Simulation summary

## mercury telluride (F-43m), electron transport
HSE06 with spin–orbit coupling results
Seebeck coefficient at 900 K (doping 1e+18 per cm³): -57 μV/K
Seebeck coefficient at 900 K (doping 1e+19 per cm³): -87 μV/K

## La2 O7 Pt2 (Fd-3m), electron transport
HSE06 with spin–orbit coupling results
Seebeck coefficient at 900 K (doping 1e+18 per cm³): -686 μV/K
Seebeck coefficient at 900 K (doping 1e+19 per cm³): -488 μV/K
Seebeck coefficient at 900 K (doping 1e+20 per cm³): -292 μV/K
Seebeck coefficient at 900 K (doping 1e+21 per cm³): -120 μV/K

## O6 Pd1 Sr2 Ti1 (I4/m), electron transport
HSE06 with spin–orbit coupling results
Seebeck coefficient at 900 K (doping 1e+18 per cm³): -702 μV/K
Seebeck coefficient at 900 K (doping 1e+19 per cm³): -504 μV/K
Seebeck coefficient at 900 K (doping 1e+20 per cm³): -308 μV/K
Seebeck coefficient at 900 K (doping 1e+21 per cm³): -126 μV/K

## O6 Te1 W1 (R-3), electron transport
HSE06 with spin–orbit coupling results
Seebeck coefficient at 900 K (doping 1e+18 per cm³): -665 μV/K
Seebeck coefficient at 900 K (doping 1e+19 per cm³): -467 μV/K
Seebeck coefficient at 900 K (doping 1e+20 per cm³): -272 μV/K
Seebeck coefficient at 900 K (doping 1e+21 per cm³): -107 μV/K